Computed values

Si_C near the nitrided SiO₂/4H-SiC(112̄0) interface, 4H-SiC side of interface 2, depth 6.8 Å, site with 4 Si neighbors / HISS (remark: one site in one model; one charge is only metastable; the same calculation in HSE06 missed its lab check) / transition level above valence band of 4H-SiC (+2/+1) -0.01 eV